Calculated properties

| compound | symmetry | system | method | remark | result |
|---|---|---|---|---|---|
| NiPd | #166 | - | PBEsol | - | magnetic moment 0.53 μ_B/atom |
| FeSe | Cmme | - | rev-vdW-DF2 | - | longest Fe bond length in the first coordination shell 2.590 angstrom |
| niobium diselenide | #194 | - | PBE+D3(BJ) | - | formation energy from the elements -0.86 eV atom⁻¹ |
| ZrZn | Pm-3m | - | PBEsol | - | formation energy from the elements -0.30 eV atom⁻¹ |
| Ir2ZnB2 | I4/mmm | -3.6% biaxial strain in the (001) plane | PBE | - | wavenumber of the lowest-lying optical phonon at the Brillouin zone centre (negative if imaginary) 123.4 cm^-1 |
| CdZnO2 | R-3m | - | r2SCAN | - | crystal density 7.698 g/cm³; average nearest-neighbor distance ⟨dNN⟩ 2.223 angstrom; a-axis lattice constant 3.161 angstrom; c-axis length 31.38 angstrom; mean bond length between the Cd site and its 6 nearest neighbours 2.325 angstrom |
| Br₄Na₂Zn | #62 | -2.25% (001) biaxial strain | r2SCAN | - | longest Na bond length in the first coordination shell 2.981 angstrom; (001) out-of-plane strain 1.611 % |
| Cl₂F₂Ti | #65 | +0.5% (010) biaxial strain | r2SCAN | doubtful | hole effective mass (harmonic mean over directions) 1.532 m_e |